| compound | space group | case | functional | remark | result |
|---|---|---|---|---|---|
| NbPdAg | I4mm | - | rSCAN | doubtful: the average over energy may be far from the value at the Fermi level itself, and can even change the other way | density of states within about 0.2 eV of the Fermi level 0.559 states/eV per atom |
| AgMnF3 | Pm-3m | constrained to the AgZnF3 lattice | HSE06 | - | density of states within about 0.2 eV of the Fermi level 0.058 states/eV per atom; spin polarisation near the Fermi level 71.39 %; largest spin moment on one atom 4.612 μB |
| BaSrNi2Sn2 | Cm | biaxially strained by +0.75% in the (001) plane | LDA | - | density of states within about 0.2 eV of the Fermi level 0.610 states/eV per atom |
| TiCr2 | Fd-3m | - | r²SCAN+rVV10 | - | density of states within about 0.2 eV of the Fermi level 0.498 states/eV per atom |
| Mg2NbO3 | P-3m1 | - | LDA | - | density of states within about 0.2 eV of the Fermi level 0.165 states/eV per atom |
| Cr3C2 | Cmcm | biaxially strained by +1% in the (001) plane | HSE12 | - | density of states within about 0.2 eV of the Fermi level 0.368 states/eV per atom |
| NaGeBi | P63mc | - | PBEsol | - | density of states within about 0.2 eV of the Fermi level 0.124 states/eV per atom |
| FeCoGa | P63/mmc | - | HSE06 | - | density of states within about 0.2 eV of the Fermi level 0.312 states/eV per atom; spin polarisation near the Fermi level -32.40 %; largest spin moment on one atom 3.064 μB |
| Y4Au3Sb | I4/mmm | constrained to the Ca4Au3Sb lattice | r2SCAN | - | density of states within about 0.2 eV of the Fermi level 0.655 states/eV per atom |
| Nb2Zr2CN3 | R-3m | - | rev-vdW-DF2 | - | density of states within about 0.2 eV of the Fermi level 0.361 states/eV per atom |
| SbP | C2/m | at 2 GPa | r2SCAN | - | density of states within about 0.2 eV of the Fermi level 0.207 states/eV per atom; mean Fermi velocity 10.59 10⁵ m/s |
| UCu2As2 | P-3m1 | - | WC | - | density of states within about 0.2 eV of the Fermi level 0.828 states/eV per atom; spin polarisation near the Fermi level 99.42 %; largest spin moment on one atom 1.879 μB |